1. CsRbMgI4 (I4mm, No. 107): HSE06 hybrid DFT calculated bandgap energy 3.57 eV
2. NbRh (P2/m), (001) surface, 11.3 Å film: HSE06 hybrid DFT calculated bandgap energy 0.00 eV; vs experimental value: bulk NbRh (L1_0, P4/mmm): band gap = 0 eV (a metal, no gap)
3. (1 1 0)-oriented Ra2YMoO6 surface (Fm-3m, No. 225), 6.0 Å film: r2SCAN+rVV10 calculated bandgap energy 0.00 eV
4. NiZn5 (Amm2, No. 38): HSE06 hybrid DFT calculated bandgap energy 0.00 eV
5. Co2PtNi2, slab cut parallel to the (10-11) plane, about 9 Å thick (on the ordered crystal's own axes), with Fe for the outermost Co: HSE06 hybrid DFT calculated bandgap energy 0.00 eV
6. (1 0 0)-oriented Si2CGe surface (Fmm2, No. 42), 7.0 Å film: r2SCAN meta-GGA calculated bandgap energy 0.83 eV
7. (1 1 0)-oriented YMoN3 surface (P2_1/m, No. 11), 8.9 Å film: mBEEF calculated bandgap energy 1.69 eV
8. Cs2AsF5 (I4mm), (100) surface, 16.5 Å film: DFT (PBEsol) calculated bandgap energy 4.49 eV